First-principles data

When the gas-phase reaction InMe2(OPh) → InMe2 + OPh is calculated with a collision-limit estimate on ωB97M(2)//PBE0-D3(BJ) (remark: not checked against measurements), the log10 of an upper bound on the high-pressure rate constant in s⁻¹ (200 °C) is -12.9, the log10 of an upper bound on the high-pressure rate constant in s⁻¹ (300 °C) is -7.3 and the log10 of an upper bound on the high-pressure rate constant in s⁻¹ (400 °C) is -3.3.
We ran HSE06-D3(BJ)//r2SCAN+rVV10 on the reaction Si4H10(g) → Si2H5* + Si2H5* (dissociative adsorption) at the two atoms of one dimer (bare Si and bare Si) on otherwise H-covered Si(001)-2×1 (2.36 nm² cell) (remark: not checked against measurements) and found that its adsorption energy before reaction (negative if bound) is -1.10 eV and its reaction energy (from the separated reactants to the product) is -3.16 eV.
We ran RPBE//rev-vdW-DF2 on CH2C(CH)N adsorbed on Mo(111) (remark: the same calculation in rev-vdW-DF2 missed its lab check) and found that its formation energy (against CH4(g), NH3(g) and H2(g)) is 3.50 eV.
We ran HSE06 on r2SCAN+rVV10 geometries on w-ZnO:Mg with Mg at 66.7% of cation sites ((0001) film, ε_xx = ε_yy = +2%, single SQS cell (Mg32Zn16O48), lowest unconstrained switching pathway found, 48 f.u. switched) and found that its calculated band gap (at the transition state) is 4.1 eV.
We ran RPBE ΔSCF on r2SCAN+rVV10 geometries on a surface Co atom (bonded to 9 Co, and to O of the adsorbate; 0.1 Å above the adsorbate-free surface's top heavy atom; one of 5 alike) beside the adsorbed product of the step MoO2Cl2 → MoOCl2* + O* on bare Co(0001) slab (θ = 1.19 nm⁻²) (remark: its lab check passed, but had no case like this; its calibration, in a metal, may not carry over; the product may have lower forms; about the mean of a spin-split line) and found that its core-level Co 2p3/2 binding energy (from the Fermi level, calibrated to one measured line) is 778.32 eV.
When a Si atom (bonded to 4 N at 1.72 to 1.88 Å; 2.3 Å from the defect's centre; 3.6 Å into the amorphous Si3N4 from the interface) at interstitial H (charge +1; 1.5 Å into the amorphous Si3N4 from the interface) in a stack of Si3N4 on Si(001) is calculated with r2SCAN ΔSCF on HSE06 geometries (remark: atoms' shifts narrowly missed their lab check; one small model of the interface; the frozen core made Si's shifts 12% too large in test molecules), the core-level Si 2p binding-energy shift (relative to the same atom without the defect) is 1.02 eV.
We ran r2SCAN on HSE06 geometries on the complex formed by a vacant N site and Fe incorporated on the Ga sublattice in wurtzite gallium mononitride (charge +3, spin 5/2, about C3v symmetry, nucleus: Fe with 4 N at 1.90 to 2.33 Å and 3 Ga at 2.71 Å, part of the defect and with the most spin) (remark: transition-metal guests' couplings missed their lab check; the orbital term is left out, and may be large) and found that its isotropic ⁵⁷Fe hyperfine coupling a is 0.71 MHz and its axial ⁵⁷Fe hyperfine coupling b (A∥ = a + 2b) is -0.43 MHz.
When an In atom (bonded to 6 O; 3.81 Å from the defect) at an O vacancy holding one H (charge +1; as H on metal; the missing O was bonded to 3 In and 1 Zn; nearest metals In at 2.0 Å, In at 2.3 Å, In at 2.5 Å, Zn at 2.6 Å and Zn at 2.6 Å) in amorphous In-Zn oxide (In:Zn = 1:1) is calculated with HSE06 on r2SCAN geometries (remark: such values missed their lab check, which had only other elements; a learned potential made the glass), the quadrupole coupling C_Q of ¹¹⁵In is -100 MHz.
When a Zr atom (in C9H17N2O3Zr; bonded to 2 N and 3 C, and to 2 O of the surface) of the adsorbed product of the step O-Zr(C5H5)(NMe2)2* + O3 → O-Zr(NMe2)2(C5H5O3)* (earlier: ZrCp(NMe2)3 binds at O-H and loses NMe2 as HNMe2) on hydroxylated monoclinic ZrO2(-111) surface (4.5 bridging OH/nm²) (θ = 0.75 nm⁻²) is calculated with HSE06 ΔSCF on r2SCAN+rVV10 geometries (remark: its lab check passed, but had no case like this; the product may have lower forms; less sure for a transition metal in a compound), the core-level Zr 3d5/2 binding-energy shift (relative to the substrate's own line) is -0.83 eV.
We ran rev-vdW-DF2 on Ru(PF2)(PF3)2 adsorbed on Ru(0001) (remark: this method missed its lab check) and found that its formation energy (against Ru(s), HF(g), PH3(g) and H2(g)) is -7.58 eV.
We ran r²SCAN on Sn at the Cu(111)/β-Si3N4(0001) coincidence interface (areal solute density 1/0.50 nm⁻², commensurate 9:1 surface cells, θ = 0°, ε(Si3N4) = -0.3%, -0.3%) (remark: not checked against measurements; an idealized interface, with no sites tried inside the Si3N4; the conductor would break within itself first; the fracture surfaces are metastable; includes a transfer of charge that parted faces wouldn't have) and found that its free-surface segregation energy from a substitutional site in bulk Cu (negative if bound) (solute on the Si3N4 fracture surface) is -1.14 eV.
We ran RPBE//r2SCAN+rVV10 on the etch step *NbF2 + *F → NbF3(g) (the Nb is an adatom, and takes F from the terrace) on Nb(110) with 0.8×10¹⁴ cm⁻² F adsorbed on the terrace (lateral cell area of 1.23 nm²) (remark: not checked against measurements) and found that its activation barrier is 0.59 eV and its reverse barrier (from an intermediate) is 0.41 eV.